Compound & Case & Method & Remark & Result \\
\hline
CdF2(111) & reaction Cd(OCH3)* + F* + Si(CH3)3(OCH3)(g) → Cd(OCH3)2* + SiF(CH3)3(g) at a top Cd atom (originally bonded to 7 F), 1.50 nm² cell & rev-vdW-DF2//r2SCAN+rVV10 & not checked against measurements; a state may be metastable & ligand-uptake reaction energy -0.27 eV \\
amorphous phase of In-Ga-Zn-O with 1:4:1 cation stoichiometry & metal with a share of the trapped electrons at an O vacancy (charge 0) & LAK on r2SCAN geometries & such values missed their lab check; a learned potential made the glass; some sites include a lasting rearrangement of the glass & ⁷¹Ga nuclear quadrupole coupling constant C_Q (largest absolute value, 44 sites with Ga in that position) 36.0 MHz; 1σ scatter in the magnitude of C_Q(⁷¹Ga) over 44 sites occupied by Ga 6.6 MHz; average absolute ⁷¹Ga C_Q of the 34 Ga sites with 3 O bonds 23.8 MHz; average absolute ⁷¹Ga C_Q of the 10 Ga sites with 4 O bonds 15.4 MHz \\
A-type La2O3 & H_i–Si_La complex, charge -2, C1 symmetry, local vibrational mode: the 2nd highest of 5 & RPBE at r2SCAN's lattice & the structure may be metastable in r2SCAN & harmonic wavenumber ν̃ 882 cm^-1 \\
AlAs (space group F-43m) doped with 3.4×10²⁰ cm⁻³ Se occupying 1.56% of the As sublattice & periodically doped with neutral impurities, r2SCAN cell parameters from before doping, excluding SOC & r2SCAN & the same calculation in HSE06 missed its lab check & optical effective mass for the same electron doping modeled by a rigid Fermi-level shift in the undoped host 0.376 mₑ; ħω_p (unscreened, undoped host in the RBA, equal electron density) 1.12 eV \\
SiH2(NEt2)2 adsorbed on bare bixbyite In2O3(111) & coverage 0.56 per nm², intact & rev-vdW-DF2//r2SCAN+rVV10 & not checked against measurements; at best metastable, as a reacted form is lower in r2SCAN+rVV10 & E_ads (negative for stable adsorption) -1.59 eV \\
(111) surface of TiN with a full NH overlayer where the next nitrogen layer would lie & surface N atom (bonded to 3 Ti, and to Ti of the adsorbate; 0.2 Å above the adsorbate-free surface's top heavy atom) beside the adsorbed product of the step N-Ti(C5H5)(NMe2)2* + NH3 → N-Ti(C5H5)(NH2)(NMe2)* + HNMe2 (earlier: TiCp(NMe2)3 binds at N-H and loses NMe2 as HNMe2), adsorbate coverage of 1.08 per nm² & r2SCAN on r2SCAN+rVV10 geometries & an idealized termination; the product may have lower forms & ground-state QTAIM charge of N -1.57 e; QTAIM charge of N in the presence of the core hole, including the hole's charge -1.36 e \\
standard-density a-SiO2 network prepared by the bond-switch technique & one Xe atom, at one cell's bottleneck, in a ring of 8 Si and 8 O atoms, centred 2.06 Å from the nearest atom of the undisturbed glass, closest contact Xe to O 2.81 Å & rev-vdW-DF2 on r2SCAN+rVV10 geometries & not checked against measurements; the glass is a bond-switching model & E_a for permeation (highest transition state on the easiest route through the glass vs. the free gas) 2.48 eV; diffusion barrier (highest point on the lowest-barrier path through the glass, relative to the lowest-energy site) 2.64 eV \\
gaseous BH2(OH2) & name: aquadihydridoboron & CCSD(T)//ωB97X-D3(BJ) & not checked against measurements; the neutral has a lower form; this method's vertical and adiabatic electronic energies are in an impossible order, so at least one is poor & adiabatic EA (anion relaxes to weakly associated fragments) 3.53 eV \\
hafnon (HfSiO4) & point defect Bi_Hf, spin state with total moment 1 μB for defect charge 0 and 0 μB for defect charge -1 & DD-r2SCAN & - & E(0/-1) - E_VBM 2.71 eV; E_CBM - E(0/-1) 5.87 eV \\
EtOH adsorbed on Cu(100), with half a layer of Cl in fourfold hollows (c(2×2)) & adsorbed as the whole molecule, 0.99 per square nanometre & r2SCAN+rVV10 & - & adsorption-induced deformation energy of the surface 0.01 eV; E_def(adsorbate) 0.00 eV; interaction energy of adsorbate and substrate frozen in their adsorbed geometries -0.30 eV; non-local van der Waals contribution to the adsorption energy -0.19 eV \\
zinc-blende-type AlN alloyed with Li and P at cation fractions of 4.17% and 4.17%, respectively & fully relaxed Al44Li2P2N48 supercell, one special quasi-random structure & r2SCAN+rVV10 & - & average AIM (Bader) charge of Al 2.49 e; average AIM (Bader) charge of P 3.48 e; average AIM (Bader) charge of Li 0.87 e; average AIM (Bader) charge of N -2.46 e \\
amorphous Ga-Zn oxide (Ga:Zn = 5:1) & O atom (bonded to 3 Ga; 3.76 Å from the defect) at interstitial H (charge -1; as a hydroxyl; nearest metals Ga at 2.4 Å, Ga at 2.6 Å, Zn at 2.7 Å, Ga at 3.0 Å and Ga at 3.2 Å) & r2SCAN & not checked against measurements; a learned potential made the glass; metals trap two of the electrons; includes a lasting rearrangement of the glass; without the cell's charged background, about 0.2 eV higher per unit of positive charge; with the core hole its sign may differ & O 1s binding energy shift in the initial-state approximation, relative to the O mean in the pristine film -0.41 eV; initial-state O 1s core-level binding energy shift relative to the same atom in the defect-free structure -0.05 eV \\